DFT-r2SCAN run on Ca2(PO4)Cl (Pbcm) finished: VB1–VB2 splitting = 0.00 eV